Computed values

Calculations on an O atom (bonded to 2 In, 1 Ga and 1 Zn at 1.86 to 2.20 Å) in am-InGaZnO₄ (defect-free, quenched sample 7) with HSE06 on r2SCAN geometries (remark: such values missed their lab check; a learned potential made the glass) yield a ¹⁷O NMR quadrupolar coupling parameter C_Q of -3.12 MHz.